First-principles data

* Cd2Zn2PSeSBr (space group #4): HSE06 hybrid DFT computed minimum direct band gap 2.24 eV
* Y3BiO3 (space group #223): HSE06 hybrid DFT computed minimum direct band gap 1.31 eV, computed SOC-corrected band gap 0.83 eV
* Li3Al3SbAsTe2Br2 (space group #25): HSE06 hybrid DFT computed minimum direct band gap 1.91 eV
* BaSr2O3 (space group #164): HSE06 hybrid DFT computed minimum direct band gap 4.15 eV, computed SOC-corrected band gap 4.10 eV
* InGa6Se10 (space group #155): HSE06 hybrid DFT computed minimum direct band gap 2.39 eV, computed SOC-corrected band gap 2.34 eV
* ZrSn2O6 (space group #60): HSE06 hybrid DFT computed minimum direct band gap 4.32 eV, computed SOC-corrected band gap 4.32 eV
* CaBePH (space group #156): HSE06 hybrid DFT computed minimum direct band gap 3.06 eV, mass density 2.49 g/cc, energy above the convex hull of competing phases -92 meV/atom
* rutile TiO2 (space group #136): HSE06 hybrid DFT computed minimum direct band gap 3.44 eV, mass density 4.29 g/cc, energy above the convex hull of competing phases 31 meV/atom; vs measured: smallest direct gap 3.2 eV (rutile), density 4.26 g/cm³ (rutile, white pigment)
* Sr2Ca4Bi2MgSiO6 (space group #63): HSE06 hybrid DFT computed minimum direct band gap 1.75 eV
* Ba3Ga2N4 (space group Pnna): r2SCAN+rVV10 computed minimum direct band gap 2.16 eV
* B7AsO12 (space group #198): HSE06 hybrid DFT computed minimum direct band gap 6.74 eV
* BaCu2SnS4 (space group #40): r2SCAN meta-GGA computed minimum direct band gap 1.12 eV; vs measured: BaCu2SnS4 (trigonal, P31): band gap 1.96 eV
* SrBON (space group #161): HSE06 hybrid DFT computed minimum direct band gap 4.74 eV, computed SOC-corrected band gap 4.73 eV, mass density 4.13 g/cc, energy above the convex hull of competing phases 25 meV/atom
* BiW2S4Cl2F (space group P1): HSE06 hybrid DFT computed minimum direct band gap 2.13 eV
* (HBr)(HI) (space group #31): HSE06 hybrid DFT computed minimum direct band gap 4.83 eV, computed SOC-corrected band gap 4.65 eV
* Na2Ba3Ca5B6N12 (space group #10): HSE06 hybrid DFT computed minimum direct band gap 3.47 eV, computed SOC-corrected band gap 3.42 eV